Ga3Al2As4Sb [Cm]
functional: r2SCAN
calculated energy gap between occupied and unoccupied states: 0.103 eV